DFT results

compound	space group	case	functional	result
Zn3In2O6	R3m, rhombohedral	-	r2SCAN+rVV10	volume 13 Å³ per atom
alpha-zinc pyrovanadate	-	+3% (001) biaxial strain, out-of-plane dimension fixed	GGA-PBEsol	lowest optical phonon at the zone centre (negative if imaginary) 80.54 cm⁻¹; mean electronic relative permittivity 4.290; long-wavelength refractive index (mean over directions) 2.071